Q: What does r²SCAN give for hexagonal Ti₃Ni₃Pd [P6₃/m, hexagonal]?
A: The interband ε2 (0.5 eV) is 59, the interband ε2 (0.75 eV) is 49, the interband ε2 (1 eV) is 34, the interband ε2 (1.25 eV) is 26, the interband ε2 (1.5 eV) is 28 and the interband ε2 (2 eV) is 28.